Calculated properties

crystal & space group & case & theory & E_surf [J/m²] \\
\hline
FeSi & Pm-3m & (110) surface, no spin & r2SCAN & 1.86 \\
Ca-Rh-Ga compound CaRh3Ga2 & P6/mmm, no. 191 & (21-30) face & r2SCAN & 1.62 \\